First-principles data

We ran r²SCAN on TaZn2Al (P4/mmm) and found that its bulk modulus B is 145 GPa.